Calculated properties

- β-KSiH<sub>3</sub>: r2SCAN shifted to the HSE06 gap refractive index for 589 nm light polarised parallel to the a-axis 2.01, b-axis refractive index at 589 nm 2.14, refractive index n in the crystallographic c direction at λ = 589 nm 2.00